First-principles data

Crystal, System, Method, Remark, ⁴³Ca Fermi-contact hyperfine constant [MHz], Anisotropic ⁴³Ca hyperfine constant b (A∥ = a + 2b) [MHz]
hexagonal gallium nitride, "Ga-site Ca complexed with Ga-site In, charge +1, spin 1, about Cs symmetry, nucleus: Ca with 5 N at 2.19 to 2.90 Å, part of the defect, 2.26 Å from the atom with the most spin", PBEsol on HSE06 geometries, the isotropic part lacks core polarization, 3.74, 1.94